Simulation summary

orthorhombic SrSc$_{2}$O$_{4}$ in Cmcm, orthorhombic / DFT (r2SCAN) / formation energy: -3.62 eV per atom
In3AlAs4 in P-43m, at 300 K / r²SCAN+rVV10 / Λ$_{median}$ of heat-carrying phonons: 260 nm / v$_{median}$ of heat-carrying phonons: 2.2 km s⁻¹ / median heat-carrier lifetime: 110 ps
Ruddlesden–Popper Ca$_{3}$Mn$_{2}$O$_{7}$ in Cmc2$_{1}$, orthorhombic, at 300 K / r²SCAN+U / cubic anharmonic force as a percentage of the harmonic force at classical thermal displacements: 14 / % of heat-carrying phonon scattering from 4ph processes: 10 / tunnelling contribution as a percentage of thermal conductivity: 16
monoclinic Cu$_{2}$SiS$_{3}$ in Cc, monoclinic / DFT (r2SCAN) / elastic tensor component C$_{44}$: 34.9 GPa / elastic tensor component C$_{55}$: 32.8 GPa / elastic tensor component C$_{66}$: 42.8 GPa / elastic tensor component C$_{15}$: -12.6 GPa / elastic tensor component C$_{25}$: 14.4 GPa / elastic tensor component C$_{35}$: 1.1 GPa
monoclinic AgZrSi$_{2}$O$_{7}$ in C2, monoclinic, at 300 K / DFT (r2SCAN) / lattice thermal conductivity (κ$_{l}$) along [100]: 2.1 W/mK / κ$_{lat}$ (b axis): 2.0 W/mK / c-axis phonon thermal conductivity k$_{ph}$: 2.3 W/mK
monoclinic K$_{2}$AuPO$_{4}$ in P2$_{1}$/m, monoclinic / DFT (r2SCAN) / mean on-site force constant Φ$_{ii}$ of K: 40 N/m / mean on-site force constant Φ$_{ii}$ of Au: 212 N/m / mean on-site force constant Φ$_{ii}$ of P: 973 N/m / mean on-site force constant Φ$_{ii}$ of O: 318 N/m
tetragonal AgInSiS$_{4}$ in I$\bar{4}$, tetragonal / hybrid DFT (HSE06) / electronic part of the relative permittivity (ε$_{el}$): 5.09 / optical index n: 2.26 / n$_{max}$ − n$_{min}$: 0.013 / R (below E$_{g}$): 0.149 / electronic polarizability volume: 23.3 Å³ per formula unit
monoclinic GeVO$_{2}$ in C2/m, monoclinic / r²SCAN+U (remark: has imaginary modes; may be too low, without LO-TO splitting) / ω$_{max}$: 577 cm⁻¹